Relaxed structures from a DFT study of Te on Si's site near the interface of pseudomorphic Si0.75Ge0.25 on Si(001)

They can include metastable forms and reference structures, such as a clean host or a free molecule. Learned potentials proposed many of the starting structures, and made any amorphous part.

A periodic cell (Ge60Si419Te, charge +1, net moment 1 μB), relaxed in HSE06:
480
Lattice="12.174 12.174 0 -12.174 12.174 0 0 0 32.9198" pbc="T T T"
Si -0.611 1.855 0.688
Ge -1.83 5.475 0.709
Si 1.83 6.683 0.704
Si -6.705 7.926 0.702
Si 5.469 7.927 0.702
Ge -3.053 9.135 0.709
Ge 9.12 9.135 0.71
Ge 0.63 10.307 0.686
Si -7.905 11.565 0.71
Si 4.271 11.565 0.71
Si -4.26 12.772 0.682
Si 7.914 12.773 0.682
Si -0.61 14.029 0.687
Si -9.137 15.205 0.707
Si 3.037 15.205 0.706
Si -5.495 16.461 0.684
Si 6.679 16.462 0.684
Ge -1.831 17.647 0.709
Si 1.83 18.857 0.704
Ge 0.63 22.481 0.686
Si -6.068 6.109 2.049
Si 6.107 6.11 2.048
Ge 0.013 0.025 2.082
Si -1.205 3.633 2.099
Si 2.405 4.849 2.054
Si -2.422 7.309 2.115
Si 1.231 8.477 2.103
Si -7.319 9.738 2.081
Si 4.857 9.739 2.082
Si -3.704 10.979 2.082
Si 8.47 10.979 2.082
Ge 0.014 12.2 2.081
Si -8.515 13.388 2.075
Si 3.661 13.389 2.073
Ge -4.863 14.617 2.077
Ge 7.31 14.618 2.076
Si -1.204 15.806 2.101
Si 2.406 17.023 2.055
Si -2.422 19.482 2.114
Si 1.232 20.651 2.103
Ge 4.249 5.496 3.43
Si -4.263 6.71 3.431
Ge 4.248 17.67 3.433
Si -4.262 18.884 3.43
Si -3.01 3.031 3.469
Si 0.603 4.275 3.454
Si -0.592 7.893 3.471
Si -9.134 9.135 3.461
Si 3.04 9.137 3.46
Si -5.507 10.353 3.453
Si 6.669 10.354 3.456
Ge -1.868 11.569 3.49
Ge 10.305 11.568 3.492
Si -10.309 12.783 3.462
Si 1.867 12.784 3.459
Si -6.705 13.968 3.455
Si 5.469 13.971 3.455
Si -3.009 15.202 3.472
Si 0.604 16.449 3.455
Si -0.592 20.065 3.469
Ge -3.641 4.878 4.848
Si 3.61 7.319 4.832
Si -4.883 8.517 4.779
Si 7.296 8.516 4.781
Si -1.2 9.709 4.821
Si -9.707 10.973 4.817
Si 2.468 10.976 4.816
Si -6.086 12.175 4.832
Si 6.088 12.178 4.833
Ge -3.639 17.053 4.847
Si 3.609 19.493 4.835
Si -1.201 21.878 4.819
Ge 1.208 2.434 4.864
Si 0.004 6.076 4.85
Si -2.452 13.418 4.889
Si 9.72 13.422 4.886
Ge 1.213 14.607 4.862
Ge -7.305 15.799 4.869
Ge 4.869 15.799 4.873
Si 0.006 18.251 4.851
Si -1.79 5.463 6.247
Si 1.822 6.682 6.216
Ge -6.695 7.882 6.199
Ge 5.48 7.884 6.195
Ge -3.044 9.081 6.19
Ge 0.62 10.371 6.215
Si -7.912 11.614 6.193
Si 4.26 11.621 6.193
Si -4.287 12.813 6.215
Si 7.887 12.822 6.213
Si -1.788 17.637 6.246
Si 1.822 18.855 6.221
Ge -3.039 21.25 6.196
Ge 0.619 22.536 6.213
Si -0.641 1.824 6.266
Si 3.031 3.047 6.278
Si -0.635 13.997 6.263
Si 3.03 15.223 6.282
Si -5.465 16.424 6.255
Si 6.708 16.426 6.26
Si -0.005 0.021 7.631
Si -1.217 3.648 7.635
Si 2.426 4.876 7.613
Si -2.463 7.247 7.604
Si 1.205 8.498 7.57
Ge -7.292 9.785 7.593
Ge 4.883 9.789 7.587
Ge -3.634 10.975 7.607
Ge 8.547 10.983 7.597
Si 0 12.203 7.64
Si -8.518 13.396 7.61
Si 3.656 13.4 7.617
Si -4.867 14.612 7.61
Si 7.304 14.615 7.617
Si -1.206 15.822 7.627
Si 2.429 17.051 7.619
Si -6.091 18.225 7.614
Si 6.078 18.224 7.62
Si -2.45 19.418 7.613
Si 1.209 20.67 7.578
Si 0.616 4.264 8.994
Si 4.262 5.442 8.972
Si -4.273 6.646 8.969
Ge -0.633 7.925 8.981
Ge 3.002 9.152 8.987
Si -5.462 10.352 8.995
Si 6.715 10.373 8.98
Si -1.798 11.575 9.02
Si 10.377 11.575 9.02
Si -10.343 12.79 8.97
Si 1.834 12.806 8.986
Si -6.694 14.02 8.967
Si 5.476 14.032 8.977
Si -3.037 15.194 8.977
Si 9.125 15.204 8.994
Si 0.616 16.439 8.997
Si 4.261 17.617 8.984
Si -4.27 18.817 8.967
Ge -0.619 20.087 9.001
Ge 3.007 21.315 8.997
Si 1.243 2.434 10.336
Si -3.695 4.842 10.35
Ge 7.336 8.522 10.347
Si -3.667 17.008 10.332
Si 0.001 6.08 10.357
Ge 3.659 7.269 10.387
Ge -4.86 8.5 10.374
Si -1.225 9.763 10.407
Si -9.8 10.984 10.368
Si 2.374 10.988 10.371
Ge -6.054 12.199 10.372
Ge 6.12 12.206 10.373
Si -2.44 13.386 10.363
Si 9.73 13.384 10.364
Si 1.256 14.629 10.356
Si -7.306 15.816 10.36
Si 4.864 15.82 10.379
Si 0.031 18.248 10.382
Ge 3.659 19.439 10.405
Si -1.218 21.937 10.408
Ge -0.584 1.79 11.744
Ge -1.863 5.512 11.732
Si 1.778 6.713 11.745
Si 5.501 7.922 11.749
Ge -0.582 13.969 11.741
Si -9.121 15.178 11.72
Si -5.462 16.384 11.714
Ge -1.85 17.68 11.734
Si -6.674 7.867 11.794
Si -3.038 9.16 11.776
Si 9.141 9.167 11.778
Si 0.603 10.348 11.764
Ge -7.949 11.569 11.756
Ge 4.218 11.588 11.757
Si -4.218 12.795 11.783
Si 7.952 12.805 11.788
Si 3.044 15.232 11.758
Si 6.683 16.43 11.752
Si 1.811 18.845 11.794
Si 0.61 22.514 11.768
Si 2.222 4.789 12.975
Si -5.853 18.307 12.985
Si -2.486 7.339 13.14
Si 1.225 8.531 13.125
Si 3.605 13.42 13.149
Si -4.856 14.608 13.139
Si 7.31 14.626 13.126
Si -2.453 19.521 13.134
Si 1.25 20.7 13.122
Ge -1.25 3.649 13.168
Ge -7.291 9.705 13.184
Ge 4.888 9.726 13.185
Si -3.641 10.968 13.153
Si 8.536 10.976 13.153
Si 0.007 12.135 13.164
Si -8.548 13.402 13.159
Ge -1.218 15.83 13.176
Si 2.447 17.038 13.151
Si 6.093 18.232 13.16
Si 0.014 24.304 13.162
Si 0.596 4.239 14.546
Te 4.255 5.498 14.509
Si -4.272 6.699 14.531
Ge -0.632 7.952 14.513
Si 3.002 9.158 14.536
Si -5.434 10.343 14.549
Si -1.822 11.555 14.518
Si 10.357 11.558 14.523
Si -10.341 12.734 14.521
Si 1.818 12.765 14.519
Si -6.67 13.919 14.473
Ge 5.469 14.006 14.529
Si -3.079 15.239 14.543
Si 9.07 15.242 14.546
Si 0.646 16.436 14.526
Si 4.262 17.651 14.53
Ge -0.603 20.129 14.516
Si 6.739 10.37 14.556
Si -4.218 18.893 14.552
Si 3.024 21.276 14.555
Ge 1.21 2.395 15.921
Si -3.669 4.889 15.913
Ge 0.003 6.08 15.934
Si -4.859 8.516 15.909
Si 7.322 8.538 15.909
Si -1.234 9.776 15.931
Si -9.744 10.933 15.908
Si 2.421 10.969 15.913
Si -6.088 12.144 15.911
Si 6.082 12.158 15.93
Ge -2.451 13.392 15.918
Ge 9.707 13.392 15.915
Ge 1.228 14.602 15.926
Si 4.871 15.857 15.927
Si -3.634 17.06 15.912
Ge 0.029 18.253 15.933
Si 3.661 19.467 15.911
Si -1.227 21.95 15.929
Si 3.581 7.524 16.094
Ge -7.206 15.58 16.093
Si -0.634 1.823 17.327
Si -1.86 5.466 17.305
Si -6.69 7.918 17.27
Si 5.523 7.948 17.314
Si -3.048 9.131 17.284
Si 9.136 9.135 17.29
Si 0.601 10.361 17.282
Si -7.924 11.556 17.269
Si 4.252 11.56 17.277
Si -4.297 12.772 17.302
Si 7.874 12.769 17.314
Si -0.615 14.005 17.323
Si 3.078 15.23 17.307
Si -5.394 16.465 17.345
Si 6.694 16.45 17.286
Si -1.832 17.645 17.306
Si 1.871 18.877 17.315
Si 0.605 22.531 17.285
Si 3.003 3.015 17.366
Si 1.812 6.701 17.36
Si -6.088 6.098 18.648
Si -7.306 9.738 18.64
Si 1.223 20.705 18.65
Si -1.23 3.655 18.669
Si 2.44 4.872 18.691
Si 6.09 6.104 18.67
Si -2.44 7.309 18.653
Si 1.203 8.549 18.673
Si 4.87 9.76 18.667
Si -3.665 10.95 18.654
Si 8.513 10.951 18.662
Si -0.002 12.174 18.663
Si 12.17 12.168 18.664
Si -8.521 13.357 18.677
Si 3.662 13.39 18.65
Si -4.853 14.599 18.679
Si 7.295 14.618 18.651
Si -1.221 15.827 18.672
Si 2.448 17.044 18.669
Si -2.433 19.482 18.651
Si 0.597 4.264 20.029
Si 4.27 5.482 20.035
Si -4.266 6.702 20.014
Si -0.623 7.919 20.024
Si -9.129 9.137 20.012
Si 3.043 9.137 20.02
Si -5.487 10.344 20.014
Si 6.696 10.356 20.033
Si -1.834 11.562 20.013
Si 10.342 11.56 20.019
Si -10.357 12.771 20.032
Si 1.831 12.786 20.012
Si -6.695 14.001 20.023
Si 5.479 14.003 20.019
Si -3.032 15.211 20.041
Si 9.119 15.215 20.021
Si 0.613 16.439 20.019
Si 4.27 17.658 20.022
Si -4.253 18.881 20.024
Si -0.603 20.088 20.009
Si 1.215 2.434 21.381
Si -3.658 4.873 21.374
Si -0.005 6.094 21.382
Si 3.65 7.312 21.383
Si -4.875 8.523 21.378
Si 7.302 8.527 21.387
Si -1.229 9.743 21.382
Si -9.74 10.95 21.386
Si 2.437 10.964 21.378
Si -6.085 12.172 21.377
Si 6.091 12.184 21.385
Si -2.429 13.382 21.388
Si 9.735 13.389 21.377
Si 1.219 14.61 21.374
Si -7.302 15.825 21.386
Si 4.872 15.829 21.378
Si -3.653 17.046 21.381
Si 0.002 18.265 21.375
Si 3.652 19.484 21.374
Si -1.219 21.909 21.375
Si -0.613 1.826 22.736
Si 3.04 3.047 22.738
Si -1.832 5.48 22.736
Si 1.823 6.699 22.739
Si -6.699 7.915 22.737
Si 5.477 7.915 22.742
Si -3.052 9.133 22.741
Si 9.132 9.131 22.74
Si 0.606 10.351 22.733
Si -7.913 11.568 22.738
Si 4.262 11.571 22.738
Si -4.261 12.779 22.74
Si 7.915 12.784 22.744
Si -0.602 13.998 22.739
Si 3.044 15.221 22.734
Si -5.476 16.436 22.742
Si 6.696 16.436 22.738
Si -1.824 17.655 22.735
Si 1.827 18.874 22.734
Si 0.604 22.518 22.739
Si -0.003 0 24.095
Si -1.22 3.654 24.095
Si 2.432 4.872 24.096
Si -6.089 6.088 24.095
Si 6.085 6.087 24.099
Si -2.438 7.305 24.096
Si 1.215 8.527 24.095
Si -7.305 9.741 24.096
Si 4.869 9.743 24.096
Si -3.655 10.957 24.103
Si 8.523 10.957 24.1
Si 0.002 12.174 24.099
Si -8.523 13.394 24.095
Si 3.651 13.396 24.095
Si -4.868 14.606 24.096
Si 7.306 14.611 24.098
Si -1.217 15.826 24.094
Si 2.433 17.047 24.092
Si -2.434 19.477 24.097
Si 1.215 20.695 24.098
Si -3.044 3.044 25.457
Si 0.606 4.264 25.454
Si 4.259 5.479 25.455
Si -4.262 6.695 25.455
Si -0.612 7.915 25.454
Si -9.132 9.134 25.453
Si 3.042 9.135 25.453
Si -5.482 10.347 25.458
Si 6.695 10.348 25.456
Si -1.826 11.567 25.457
Si 10.348 11.567 25.459
Si -10.351 12.786 25.453
Si 1.827 12.786 25.456
Si -6.697 14 25.453
Si 5.478 14.001 25.453
Si -3.042 15.216 25.454
Si 0.609 16.438 25.453
Si 4.259 17.653 25.452
Si -4.26 18.868 25.455
Si -0.61 20.086 25.458
Si 1.216 2.438 26.813
Si -3.655 4.868 26.815
Si -0.003 6.089 26.814
Si 3.65 7.307 26.808
Si -4.869 8.52 26.813
Si 7.306 8.521 26.812
Si -1.218 9.74 26.814
Si -9.74 10.96 26.811
Si 2.436 10.961 26.812
Si -6.091 12.174 26.814
Si 6.085 12.174 26.812
Si -2.435 13.393 26.817
Si 9.739 13.393 26.818
Si 1.217 14.613 26.813
Si -7.306 15.826 26.811
Si 4.869 15.826 26.81
Si -3.655 17.039 26.814
Si -0.002 18.261 26.816
Si 3.651 19.48 26.808
Si -1.217 21.914 26.815
Si -0.608 1.83 28.175
Si 3.044 3.046 28.171
Si -1.83 5.475 28.172
Si 1.826 6.699 28.169
Si -6.696 7.91 28.166
Si 5.478 7.91 28.165
Si -3.044 9.133 28.173
Si 9.13 9.133 28.173
Si 0.611 10.35 28.17
Si -7.917 11.568 28.174
Si 4.259 11.567 28.174
Si -4.265 12.783 28.172
Si 7.909 12.783 28.172
Si -0.607 14.005 28.175
Si 3.045 15.22 28.171
Si -5.482 16.431 28.172
Si 6.691 16.432 28.172
Si -1.83 17.647 28.172
Si 1.827 18.873 28.169
Si 0.611 22.524 28.17
Si -1.218 3.654 29.538
Si 2.436 4.874 29.527
Si 6.078 6.084 29.527
Si -2.441 7.301 29.526
Si 1.221 8.526 29.528
Si -7.302 9.735 29.522
Si 4.873 9.735 29.522
Si -3.654 10.96 29.532
Si 8.52 10.96 29.532
Si -12.169 12.176 29.528
Si 0.005 12.176 29.528
Si -8.523 13.396 29.534
Si 3.652 13.396 29.533
Si -4.876 14.605 29.533
Si 7.298 14.606 29.533
Si -1.218 15.827 29.539
Si 2.437 17.048 29.527
Si 6.078 18.258 29.528
Si -2.441 19.474 29.526
Si 1.222 20.699 29.529
Si 0.616 4.265 30.89
Si 4.255 5.48 30.897
Si -4.273 6.696 30.881
Si -0.61 7.908 30.875
Si -9.12 9.125 30.887
Si 3.054 9.125 30.887
Si -5.484 10.349 30.886
Si 6.691 10.349 30.886
Si -1.823 11.574 30.884
Si 10.351 11.574 30.884
Si -10.347 12.784 30.893
Si 1.828 12.784 30.892
Si -6.701 14.001 30.901
Si 5.473 14.001 30.901
Si -3.051 15.212 30.891
Si 9.123 15.213 30.891
Si 0.616 16.439 30.89
Si 4.255 17.654 30.897
Si -4.273 18.87 30.881
Si -0.61 20.082 30.875
Si -3.68 4.866 32.234
Si 0.02 6.099 32.241
Si -4.901 8.514 32.238
Si 7.274 8.515 32.238
Si -1.221 9.735 32.215
Si -9.699 10.961 32.236
Si 2.476 10.96 32.236
Si -3.68 17.04 32.233
Si 0.02 18.272 32.242
Si -1.221 21.909 32.216
Si 1.219 2.438 32.251
Si 3.649 7.304 32.263
Si -6.089 12.171 32.255
Si 6.086 12.17 32.254
Si -2.432 13.392 32.256
Si 9.742 13.392 32.256
Si 1.22 14.612 32.251
Si -7.319 15.827 32.261
Si 4.855 15.828 32.26
Si 3.65 19.478 32.263

A periodic cell (Ge60Si419Te), relaxed in HSE06:
480
Lattice="12.174 12.174 0 -12.174 12.174 0 0 0 32.9198" pbc="T T T"
Si -0.61 1.855 0.688
Ge -1.83 5.476 0.709
Si 1.83 6.684 0.705
Si -6.706 7.926 0.702
Si 5.469 7.926 0.703
Ge -3.053 9.135 0.709
Ge 9.12 9.134 0.71
Ge 0.631 10.307 0.686
Si -7.906 11.565 0.71
Si 4.272 11.565 0.711
Si -4.26 12.773 0.682
Si 7.915 12.773 0.682
Si -0.61 14.028 0.687
Si -9.137 15.205 0.707
Si 3.038 15.205 0.706
Si -5.495 16.461 0.685
Si 6.679 16.462 0.684
Ge -1.831 17.646 0.71
Si 1.83 18.856 0.704
Ge 0.63 22.48 0.686
Si -6.068 6.11 2.049
Si 6.107 6.109 2.049
Ge 0.013 0.025 2.083
Si -1.204 3.634 2.099
Si 2.405 4.849 2.055
Si -2.422 7.31 2.116
Si 1.232 8.478 2.104
Si -7.32 9.738 2.08
Si 4.857 9.739 2.083
Si -3.704 10.979 2.082
Si 8.47 10.979 2.083
Ge 0.014 12.199 2.081
Si -8.515 13.388 2.075
Si 3.662 13.389 2.073
Ge -4.864 14.617 2.078
Ge 7.31 14.618 2.077
Si -1.204 15.805 2.102
Si 2.406 17.022 2.055
Si -2.423 19.481 2.115
Si 1.231 20.65 2.103
Ge 4.249 5.496 3.433
Si -4.263 6.71 3.431
Ge 4.249 17.669 3.433
Si -4.263 18.883 3.432
Si -3.009 3.032 3.469
Si 0.603 4.275 3.455
Si -0.592 7.893 3.472
Si -9.135 9.134 3.461
Si 3.04 9.136 3.461
Si -5.508 10.353 3.452
Si 6.669 10.353 3.457
Ge -1.869 11.568 3.49
Ge 10.305 11.568 3.494
Si -10.309 12.783 3.463
Si 1.868 12.783 3.458
Si -6.705 13.968 3.455
Si 5.47 13.97 3.456
Si -3.009 15.201 3.473
Si 0.604 16.448 3.455
Si -0.592 20.063 3.469
Ge -3.641 4.878 4.849
Si 3.61 7.319 4.835
Si -4.884 8.517 4.778
Si 7.296 8.515 4.783
Si -1.2 9.708 4.821
Si -9.707 10.971 4.818
Si 2.468 10.976 4.816
Si -6.086 12.174 4.832
Si 6.089 12.178 4.834
Ge -3.639 17.051 4.849
Si 3.609 19.492 4.836
Si -1.202 21.876 4.819
Ge 1.209 2.434 4.865
Si 0.004 6.076 4.852
Si -2.452 13.417 4.89
Si 9.721 13.423 4.886
Ge 1.214 14.605 4.861
Ge -7.304 15.797 4.871
Ge 4.87 15.798 4.874
Si 0.006 18.249 4.851
Si -1.79 5.463 6.249
Si 1.823 6.681 6.219
Ge -6.695 7.882 6.199
Ge 5.48 7.882 6.199
Ge -3.044 9.08 6.19
Ge 0.62 10.37 6.216
Si -7.912 11.613 6.193
Si 4.26 11.62 6.194
Si -4.287 12.812 6.216
Si 7.889 12.823 6.214
Si -1.788 17.636 6.248
Si 1.822 18.854 6.222
Ge -3.039 21.249 6.198
Ge 0.618 22.534 6.213
Si -0.641 1.824 6.268
Si 3.031 3.047 6.28
Si -0.634 13.995 6.263
Si 3.03 15.222 6.283
Si -5.466 16.424 6.258
Si 6.709 16.426 6.261
Si -0.005 0.018 7.63
Si -1.215 3.648 7.637
Si 2.428 4.876 7.616
Si -2.463 7.248 7.605
Si 1.205 8.498 7.572
Ge -7.292 9.785 7.595
Ge 4.882 9.789 7.588
Ge -3.633 10.975 7.608
Ge 8.547 10.984 7.598
Si 0.001 12.202 7.641
Si -8.518 13.394 7.61
Si 3.657 13.399 7.618
Si -4.867 14.61 7.61
Si 7.305 14.614 7.619
Si -1.205 15.819 7.627
Si 2.429 17.05 7.62
Si -6.092 18.223 7.618
Si 6.079 18.224 7.621
Si -2.451 19.416 7.616
Si 1.208 20.668 7.579
Si 0.618 4.263 8.997
Si 4.262 5.441 8.979
Si -4.272 6.646 8.97
Ge -0.633 7.922 8.982
Ge 3.003 9.149 8.989
Si -5.462 10.352 8.996
Si 6.716 10.372 8.98
Si -1.797 11.574 9.02
Si 10.377 11.574 9.022
Si -10.345 12.788 8.969
Si 1.835 12.804 8.988
Si -6.695 14.021 8.967
Si 5.477 14.031 8.978
Si -3.036 15.193 8.975
Si 9.127 15.203 8.996
Si 0.616 16.438 8.998
Si 4.261 17.616 8.984
Si -4.271 18.816 8.971
Ge -0.62 20.086 9.003
Ge 3.006 21.314 8.998
Si 1.246 2.432 10.337
Ge 7.332 8.522 10.349
Si -3.67 17.004 10.334
Si -3.693 4.842 10.352
Si 0.005 6.079 10.36
Ge 3.659 7.27 10.395
Ge -4.859 8.5 10.374
Si -1.224 9.761 10.407
Si -9.8 10.984 10.369
Si 2.375 10.985 10.373
Ge -6.055 12.199 10.372
Ge 6.119 12.204 10.375
Si -2.44 13.386 10.361
Si 9.731 13.383 10.367
Si 1.255 14.627 10.356
Si -7.305 15.812 10.366
Si 4.865 15.82 10.379
Si 0.029 18.246 10.384
Ge 3.659 19.438 10.406
Si -1.219 21.937 10.412
Ge -0.582 1.791 11.745
Ge -1.859 5.51 11.734
Si 1.778 6.708 11.747
Ge -0.583 13.969 11.742
Si -9.123 15.179 11.719
Si -5.461 16.386 11.715
Ge -1.854 17.68 11.736
Si -6.674 7.867 11.795
Si 5.505 7.917 11.751
Si -3.036 9.159 11.777
Si 9.138 9.165 11.78
Si 0.603 10.344 11.766
Ge -7.951 11.571 11.757
Ge 4.219 11.583 11.761
Si -4.218 12.797 11.784
Si 7.952 12.803 11.79
Si 3.044 15.231 11.759
Si 6.684 16.429 11.752
Si 1.81 18.845 11.794
Si 0.61 22.514 11.769
Si 2.215 4.783 12.965
Si -5.841 18.306 12.977
Si -2.483 7.338 13.142
Si 1.232 8.53 13.123
Si 3.602 13.419 13.149
Si -4.861 14.608 13.137
Si 7.309 14.625 13.126
Si -2.458 19.52 13.138
Si 1.252 20.7 13.123
Ge -1.247 3.649 13.173
Ge -7.29 9.706 13.184
Ge 4.885 9.72 13.186
Si -3.641 10.967 13.152
Si 8.534 10.975 13.156
Si 0.007 12.135 13.163
Si -8.545 13.406 13.157
Ge -1.22 15.829 13.177
Si 2.446 17.038 13.152
Si 6.094 18.232 13.161
Si 0.014 24.304 13.164
Si 0.601 4.241 14.541
Te 4.255 5.499 14.516
Si -4.27 6.698 14.531
Ge -0.627 7.949 14.513
Si 3.003 9.154 14.542
Si -5.433 10.342 14.548
Si -1.822 11.555 14.517
Si 10.357 11.557 14.524
Si -10.34 12.739 14.522
Si 1.816 12.765 14.519
Si -6.672 13.923 14.475
Ge 5.467 14.003 14.528
Si -3.084 15.241 14.543
Si 9.068 15.24 14.547
Si 0.644 16.437 14.527
Si 4.261 17.651 14.53
Ge -0.604 20.132 14.515
Si 6.738 10.364 14.558
Si -4.222 18.892 14.551
Si 3.025 21.278 14.555
Ge 1.211 2.4 15.922
Si -3.668 4.887 15.914
Ge 0.007 6.075 15.937
Si -4.857 8.515 15.908
Si 7.322 8.533 15.914
Si -1.234 9.775 15.929
Si -9.744 10.936 15.907
Si 2.422 10.966 15.91
Si -6.089 12.148 15.907
Si 6.081 12.155 15.93
Ge -2.451 13.393 15.915
Ge 9.707 13.391 15.916
Ge 1.226 14.603 15.925
Si 4.871 15.856 15.926
Si -3.637 17.064 15.914
Ge 0.028 18.255 15.934
Si 3.661 19.468 15.91
Si -1.226 21.951 15.932
Si 3.577 7.54 16.113
Ge -7.2 15.566 16.107
Si -0.633 1.824 17.326
Si -1.858 5.467 17.303
Si -6.69 7.919 17.269
Si 5.522 7.95 17.316
Si -3.047 9.131 17.283
Si 9.134 9.137 17.29
Si 0.602 10.359 17.28
Si -7.923 11.561 17.267
Si 4.251 11.556 17.276
Si -4.299 12.775 17.3
Si 7.873 12.768 17.314
Si -0.616 14.005 17.322
Si 3.077 15.23 17.307
Si 6.694 16.45 17.285
Si -5.396 16.466 17.344
Si -1.835 17.645 17.305
Si 1.87 18.879 17.314
Si 0.606 22.533 17.284
Si 3.004 3.018 17.364
Si 1.813 6.704 17.361
Si -6.088 6.099 18.647
Si -7.307 9.741 18.637
Si 3.663 13.388 18.648
Si 7.295 14.617 18.65
Si -2.435 19.482 18.65
Si 1.223 20.707 18.649
Si -1.228 3.656 18.667
Si 2.435 4.872 18.687
Si 6.094 6.106 18.666
Si -2.44 7.31 18.653
Si 1.202 8.547 18.671
Si 4.872 9.758 18.666
Si -3.665 10.952 18.651
Si 8.513 10.951 18.663
Si -0.003 12.173 18.66
Si 12.17 12.169 18.664
Si -8.523 13.362 18.674
Si -4.854 14.603 18.676
Si -1.222 15.828 18.672
Si 2.447 17.045 18.668
Si 0.598 4.265 20.029
Si 4.269 5.484 20.029
Si -4.265 6.704 20.012
Si -0.624 7.92 20.026
Si -9.129 9.139 20.01
Si 3.044 9.136 20.016
Si -5.487 10.346 20.011
Si 6.696 10.358 20.036
Si -1.834 11.563 20.012
Si 10.342 11.561 20.019
Si -10.357 12.773 20.033
Si 1.831 12.785 20.01
Si -6.697 14.004 20.019
Si 5.479 14.002 20.018
Si -3.032 15.211 20.041
Si 9.119 15.216 20.02
Si 0.611 16.439 20.018
Si 4.269 17.659 20.02
Si -4.254 18.882 20.025
Si -0.604 20.089 20.008
Si 1.214 2.436 21.381
Si -3.658 4.874 21.372
Si -0.006 6.095 21.382
Si 3.65 7.312 21.38
Si -4.876 8.525 21.375
Si 7.303 8.528 21.387
Si -1.231 9.744 21.382
Si -9.741 10.951 21.386
Si 2.438 10.962 21.376
Si -6.086 12.175 21.374
Si 6.092 12.185 21.387
Si -2.428 13.383 21.387
Si 9.735 13.39 21.377
Si 1.219 14.609 21.372
Si -7.303 15.827 21.383
Si 4.871 15.829 21.377
Si -3.653 17.048 21.38
Si 0.002 18.266 21.373
Si 3.652 19.486 21.372
Si -1.219 21.91 21.375
Si -0.614 1.827 22.736
Si 3.04 3.049 22.736
Si -1.832 5.481 22.734
Si 1.823 6.7 22.736
Si -6.699 7.917 22.736
Si 5.477 7.915 22.739
Si -3.053 9.135 22.74
Si 9.132 9.132 22.739
Si 0.606 10.352 22.731
Si -7.913 11.57 22.736
Si 4.262 11.57 22.736
Si -4.262 12.78 22.738
Si 7.916 12.787 22.744
Si -0.602 13.998 22.738
Si 3.043 15.221 22.733
Si -5.477 16.437 22.739
Si 6.696 16.436 22.737
Si -1.824 17.655 22.734
Si 1.826 18.875 22.733
Si 0.604 22.518 22.739
Si -1.221 3.655 24.094
Si 2.431 4.874 24.094
Si -6.089 6.089 24.094
Si 6.085 6.088 24.096
Si -2.439 7.306 24.094
Si 1.215 8.527 24.092
Si -7.305 9.743 24.094
Si 4.869 9.743 24.094
Si -3.657 10.958 24.102
Si 8.524 10.958 24.099
Si 0.003 12.174 24.098
Si 12.17 12.175 24.094
Si -8.524 13.396 24.093
Si 3.652 13.396 24.094
Si -4.869 14.608 24.094
Si 7.307 14.613 24.099
Si -1.216 15.827 24.093
Si 2.433 17.047 24.091
Si -2.434 19.478 24.096
Si 1.214 20.695 24.098
Si -3.043 3.045 25.458
Si 0.605 4.265 25.453
Si 4.258 5.48 25.452
Si -4.263 6.696 25.454
Si -0.612 7.915 25.452
Si -9.133 9.135 25.452
Si 3.042 9.135 25.451
Si -5.483 10.349 25.458
Si 6.695 10.348 25.454
Si -1.826 11.567 25.456
Si 10.348 11.568 25.459
Si -10.351 12.787 25.452
Si 1.828 12.786 25.455
Si -6.697 14.001 25.452
Si 5.478 14.001 25.452
Si -3.043 15.216 25.453
Si 0.608 16.438 25.452
Si 4.259 17.653 25.451
Si -4.26 18.868 25.454
Si -0.611 20.086 25.458
Si 1.216 2.44 26.812
Si -3.655 4.869 26.815
Si -0.003 6.09 26.813
Si 3.65 7.308 26.807
Si -4.87 8.522 26.812
Si 7.306 8.521 26.811
Si -1.218 9.741 26.813
Si -9.741 10.962 26.81
Si 2.436 10.96 26.812
Si -6.092 12.176 26.813
Si 6.085 12.175 26.812
Si -2.435 13.393 26.816
Si 9.739 13.394 26.818
Si 1.218 14.613 26.812
Si -7.306 15.827 26.81
Si 4.869 15.827 26.809
Si -3.655 17.04 26.812
Si -0.002 18.261 26.815
Si 3.65 19.481 26.807
Si -1.218 21.915 26.815
Si -0.608 1.832 28.175
Si 3.044 3.047 28.17
Si -1.83 5.477 28.172
Si 1.826 6.7 28.168
Si -6.697 7.91 28.165
Si 5.478 7.91 28.164
Si -3.045 9.133 28.172
Si 9.13 9.133 28.172
Si 0.611 10.35 28.169
Si -7.918 11.569 28.173
Si 4.26 11.567 28.174
Si -4.266 12.783 28.171
Si 7.909 12.783 28.172
Si -0.607 14.005 28.174
Si 3.046 15.22 28.171
Si -5.483 16.432 28.171
Si 6.691 16.433 28.172
Si -1.83 17.647 28.172
Si 1.827 18.873 28.169
Si 0.61 22.524 28.17
Si 0.004 0.003 29.528
Si -1.219 3.655 29.538
Si 2.436 4.875 29.527
Si 6.078 6.084 29.526
Si -2.441 7.303 29.526
Si 1.222 8.526 29.528
Si -7.303 9.736 29.522
Si 4.873 9.735 29.522
Si -3.654 10.96 29.532
Si 8.52 10.96 29.532
Si 0.006 12.176 29.528
Si -8.524 13.397 29.533
Si 3.653 13.396 29.533
Si -4.877 14.605 29.533
Si 7.298 14.606 29.533
Si -1.218 15.827 29.539
Si 2.437 17.047 29.527
Si 6.078 18.258 29.527
Si -2.441 19.474 29.525
Si 1.221 20.699 29.529
Si 0.616 4.266 30.89
Si 4.255 5.48 30.896
Si -4.273 6.697 30.881
Si -0.61 7.909 30.874
Si -9.12 9.125 30.887
Si 3.055 9.125 30.886
Si -5.484 10.35 30.886
Si 6.691 10.349 30.886
Si -1.823 11.574 30.883
Si 10.351 11.574 30.884
Si -10.347 12.784 30.892
Si 1.829 12.783 30.892
Si -6.701 14.001 30.9
Si 5.474 14.001 30.9
Si -3.051 15.212 30.89
Si 9.124 15.214 30.891
Si 0.616 16.438 30.889
Si 4.255 17.654 30.896
Si -4.273 18.87 30.881
Si -0.611 20.081 30.875
Si -3.68 4.867 32.234
Si 0.02 6.099 32.241
Si -4.901 8.515 32.238
Si 7.274 8.514 32.239
Si -1.221 9.736 32.215
Si -9.7 10.961 32.236
Si 2.476 10.96 32.236
Si -3.681 17.039 32.233
Si 0.02 18.271 32.241
Si -1.221 21.909 32.216
Si 1.219 2.438 32.251
Si 3.65 7.304 32.264
Si -6.089 12.171 32.255
Si 6.087 12.17 32.254
Si -2.432 13.392 32.255
Si 9.743 13.393 32.256
Si 1.22 14.611 32.251
Si -7.319 15.828 32.261
Si 4.856 15.828 32.26
Si 3.649 19.478 32.263
